Calculated properties

RbCuSe₄ (space group P2₁2₁2₁, No. 19) was studied in r2SCAN + spin-orbit coupling, where its spin-splitting energy ΔE (VB) equals 25 meV and its conduction-band spin splitting Δc equals 0.00 meV. Within r2SCAN + spin-orbit coupling, TlBrF (space group Pm, No. 6) is found to have a spin-splitting energy ΔE (VB) of 0.00 meV, a valence-band spin-splitting coefficient α of 0.10 eV Å, a conduction-band spin splitting Δc of 9 meV and a conduction-band spin-splitting constant α of 0.22 eV Å. Within r2SCAN + spin-orbit coupling, calcium hafnate (space group Cmcm, No. 63) is found to have a spin-splitting energy ΔE (VB) of 0.00 meV, a valence-band spin-splitting coefficient α of 0.00 eV Å, a conduction-band spin splitting Δc of 0.00 meV and a conduction-band spin-splitting constant α of 0.00 eV Å. Na₂Al₂SeS₃ (space group C2, No. 5) was studied in r2SCAN + spin-orbit coupling, where its spin-splitting energy ΔE (VB) equals 23 meV, its valence-band spin-splitting coefficient α equals 0.19 eV Å and its conduction-band spin splitting Δc equals 0.00 meV. SrPb₂P₂ (space group R-3m, No. 166) was studied in r2SCAN + spin-orbit coupling, where its spin-splitting energy ΔE (VB) equals 0.00 meV, its valence-band spin-splitting coefficient α equals 0.00 eV Å, its conduction-band spin splitting Δc equals 0.00 meV and its conduction-band spin-splitting constant α equals 0.00 eV Å. Within r2SCAN + spin-orbit coupling, ordered Cd₀.₅Zn₀.₅Te (space group Cm, No. 8) is found to have a spin-splitting energy ΔE (VB) of 0.00 meV, a valence-band spin-splitting coefficient α of 0.16 eV Å, a conduction-band spin splitting Δc of 0.00 meV and a conduction-band spin-splitting constant α of 0.17 eV Å. Within r2SCAN + spin-orbit coupling, C₅H₄INO (space group Pna2₁, No. 33) is found to have a spin-splitting energy ΔE (VB) of 0.00 meV, a valence-band spin-splitting coefficient α of 0.06 eV Å and a conduction-band spin splitting Δc of 0.00 meV. KBaSbO₄ (space group I4mm, No. 107) was studied in r2SCAN + spin-orbit coupling, where its spin-splitting energy ΔE (VB) equals 0.00 meV, its conduction-band spin splitting Δc equals 0.00 meV and its conduction-band spin-splitting constant α equals 0.06 eV Å.